We ran RPBE//rev-vdW-DF2 on CHCHCHC(C)C on the Ni/Si-terminated (111) surface of NiSi (remark: the same calculation in rev-vdW-DF2 missed its lab check) and found that its formation energy w.r.t. CH$_4$(g) + H$_2$(g) is 10.28 eV.
When interstitial Cl in amorphous In-Ga-Zn oxide (In:Ga:Zn = 4:2:3) (at a site where it rests at charge -1 as a chloride ion, with Cl bonded to Zn at 2.39 Å, Zn at 2.44 Å, Zn at 2.54 Å, Fermi level at the conduction band minimum, against ½Cl2) is calculated with HISS (remark: a learned potential made the glass; not checked against measurements; one site in one model), the formation energy at charge -1 is -1.18 eV.
When CH$_3$N(CH$_3$)CH$_2$CHN(C)CH$_3$ on the Al/Co-terminated (110) surface of CoAl is calculated with optB88-vdW//rev-vdW-DF2 (remark: the same calculation in rev-vdW-DF2 missed its lab check), the formation energy taking CH$_4$(g), NH$_3$(g) and H$_2$(g) as reference states is 5.33 eV.
We ran RPBE//rev-vdW-DF2 on SiF$_2$CH$_3$(ads) on CoSi$_2$(111) with Si termination (remark: the same calculation in rev-vdW-DF2 missed its lab check) and found that its formation energy ΔE$_f$ with respect to gaseous CH$_4$, SiH$_4$, HF and H$_2$ is -2.24 eV.
We ran rev-vdW-DF2 on adsorbed cyclo-CCCCHCHCH on the (211) surface of iridium (remark: this method missed its lab check) and found that its formation energy w.r.t. CH$_4$(g) + H$_2$(g) is 6.01 eV.
We ran optB88-vdW//rev-vdW-DF2 on CH$_3$CH$_2$C(O)CHCHCHCH on the (0001) surface of cobalt (remark: the same calculation in rev-vdW-DF2 missed its lab check) and found that its formation energy taking CH$_4$(g), H$_2$O(g) and H$_2$(g) as reference states is 5.86 eV.
When near-interfacial H_i defect in an a-ZrO$_2$/a-SiO$_2$ stack (1.3 Å into the amorphous SiO2 from interface 1, bonded to 1 O at charge +1, bonded to 1 Si at charge -1, Fermi level at the VBM of amorphous ZrO2, against H2 molecules) is calculated with r2SCAN meta-GGA (remark: one site in one model; its depth differs with its charge; not checked against measurements), the formation energy of the defect with charge q = -1 is 3.39 eV.
We ran r2SCAN+rVV10//rev-vdW-DF2 on Al(Me-amd)I adsorbed on Al/Sc-terminated Al3Sc(111) (Me-amd: N,N'-dimethylacetamidinate) (remark: the same calculation in rev-vdW-DF2 missed its lab check) and found that its E$_f$ [Al(s)/CH$_4$(g)/NH$_3$(g)/HI(g)/H$_2$(g) references] is 1.35 eV.
We ran RPBE//rev-vdW-DF2 on Ta(CH$_3$NCH$_2$)(ads) on Al$_3$Ta(110) with Al termination (remark: the same calculation in rev-vdW-DF2 missed its lab check) and found that its energy of formation from Ta(s), CH$_4$(g), NH$_3$(g) and H$_2$(g) is 3.50 eV.
When interstitial O in amorphous In-Ga-Zn-O with an In:Ga:Zn atomic ratio of 2:1:2 (at a site where it rests at charge 0 as a peroxide ion, with O bonded to Ga at 1.93 Å, In at 2.32 Å, In at 2.50 Å, and O bonded to Ga at 1.99 Å, Zn at 2.05 Å, Fermi level at the conduction band minimum, against ½O2) is calculated with DD-PBE0 (remark: a learned potential made the glass; not checked against measurements, and a related check on crystals missed; a single hole may be bound too weakly; one site in one model; includes a lasting rearrangement of the glass), the formation energy at charge -1 is 0.31 eV.
We ran rev-vdW-DF2 on SiH2 adsorbed on W(110) (remark: this method missed its lab check) and found that its formation energy w.r.t. SiH$_4$(g) + H$_2$(g) is -1.97 eV.
When N on O's site in amorphous In-Ga-Zn oxide (In:Ga:Zn = 1:1:4) (at an O site originally bonded to Ga at 1.84 Å, Ga at 1.88 Å, Zn at 2.02 Å, Zn at 2.25 Å, Fermi level at the conduction band minimum, against ½N2 and ½O2) is calculated with HISS (remark: a learned potential made the glass; not checked against measurements, and a related check on crystals missed; a single hole may be bound too weakly; one site in one model), the formation energy at charge 0 is 4.66 eV.
We ran optB88-vdW//rev-vdW-DF2 on CH$_3$CH(CH$_3$)N on the (111) surface of nickel (remark: the same calculation in rev-vdW-DF2 missed its lab check) and found that its formation energy taking CH$_4$(g), NH$_3$(g) and H$_2$(g) as reference states is 1.21 eV.
We ran r2SCAN+rVV10//rev-vdW-DF2 on Me-amd adsorbed on Co/Si-terminated CoSi(100) (Me-amd: N,N'-dimethylacetamidinate) (remark: the same calculation in rev-vdW-DF2 missed its lab check; the slab's lower magnetic state isn't used) and found that its formation energy taking CH$_4$(g), NH$_3$(g) and H$_2$(g) as reference states is 2.80 eV.
When atomic O adsorbed on Mo(110) is calculated with r2SCAN+rVV10//rev-vdW-DF2 (remark: the same calculation in rev-vdW-DF2 missed its lab check), the formation energy w.r.t. H$_2$O(g) + H$_2$(g) is -1.92 eV.
We ran HSE06 hybrid DFT on interstitial fluorine in amorphous gallium zinc oxide (Ga:Zn = 5:1) (at a site where it rests at charge -1 as a fluoride ion, with F bonded to Ga at 1.95 Å, Ga at 2.09 Å, Fermi level at the conduction band minimum, against ½F2) (remark: a learned potential made the glass; not checked against measurements; one site in one model) and found that its formation energy at charge -1 is -3.38 eV.
We ran HSE06 hybrid DFT on interstitial hydrogen near the SiO$_2$/Si(110) heterointerface (5.2 Å into the amorphous SiO2 from interface 2, bonded to 1 O at charge +1, bonded to 1 Si at charge -1, Fermi level at the VBM of Si, against H2 molecules) (remark: one site in one model; a lower state of another sort isn't counted; not checked against measurements) and found that its formation energy of the defect with charge q = 0 is 2.38 eV.
When Ti(HCl)CpN adsorbed on N/Ti-terminated TiN(100) is calculated with optB88-vdW//rev-vdW-DF2 (remark: the same calculation in rev-vdW-DF2 missed its lab check; some starts fell apart, so it may be short-lived), the E$_f$ [Ti(s)/CH$_4$(g)/HCl(g)/NH$_3$(g)/H$_2$(g) references] is 7.15 eV.
We ran optB88-vdW//rev-vdW-DF2 on SiCl$_2$OH on Si-terminated hexagonal MoSi$_2$(10$\bar{1}$1) (remark: the same calculation in rev-vdW-DF2 missed its lab check) and found that its formation energy ΔE$_f$ with respect to gaseous H$_2$O, SiH$_4$, HCl and H$_2$ is -3.68 eV.
When CH$_3$NHCH adsorbed on RhSi(011) (MnP type, b < a < c setting) with Si termination is calculated with RPBE//rev-vdW-DF2 (remark: the same calculation in rev-vdW-DF2 missed its lab check), the formation energy taking CH$_4$(g), NH$_3$(g) and H$_2$(g) as reference states is 2.70 eV.
When one extra H2O molecule (intact or dissociated into two OH groups) in amorphous In-Ga-Zn-O (In:Ga:Zn = 1:4:1) (at a site beside a void where it rests at charge 0 as two hydroxyls, with O bonded to Ga at 1.97 Å, In at 2.19 Å, and O bonded to Ga at 1.97 Å, Ga at 2.04 Å, Zn at 2.44 Å, Fermi level at the conduction band minimum, against water vapour) is calculated with HSE06 hybrid DFT (remark: a learned potential made the glass; not checked against measurements, and a related check on crystals missed; without dispersion; one site in one model; includes a lasting rearrangement of the glass), the formation energy at charge 0 is -0.51 eV.
We ran RPBE//rev-vdW-DF2 on CH$_3$C(C)CHC(CH$_3$)CH$_2$O on the (10$\bar{1}$1) surface of ruthenium (remark: the same calculation in rev-vdW-DF2 missed its lab check) and found that its formation energy taking CH$_4$(g), H$_2$O(g) and H$_2$(g) as reference states is 7.63 eV.
When CH$_3$NCH(ads) on NbSi$_2$(10$\bar{1}$2) with Si termination is calculated with r2SCAN+rVV10//rev-vdW-DF2 (remark: the same calculation in rev-vdW-DF2 missed its lab check), the formation energy taking CH$_4$(g), NH$_3$(g) and H$_2$(g) as reference states is 1.93 eV.
We ran rev-vdW-DF2 on Cu(C$_2$H$_5$) on the (111) surface of copper (remark: this method missed its lab check) and found that its formation energy with Cu(s), CH$_4$(g) and H$_2$(g) as reference states is 2.10 eV.